First-principles data

According to PBEsol ΔSCF on r2SCAN+rVV10 geometries, a surface Mo atom (bonded to O and 10 Mo, and to 2 O of the adsorbate; 1.1 Å below the adsorbate-free surface's top heavy atom; Mo-O 2.23 Å, Mo-Mo 2.60 to 3.22 Å, Mo-adsorbate O 2.13 to 2.23 Å) beside reacted hexafluoroacetylacetone (enol) (split into C5HF6O2 (on Mo) and H (on O)) on O-covered Mo(110) (0.50 ML, threefold sites, 2×1) (at a coverage of 0.89/nm²) (remark: its lab check passed, but had no case like this; other products may be lower) has a core-level Mo 3d5/2 binding energy (from the Fermi level, calibrated to one measured line) of 228.26 eV and a core-level Mo 3d5/2 binding-energy shift (relative to the substrate's own line) of 0.37 eV.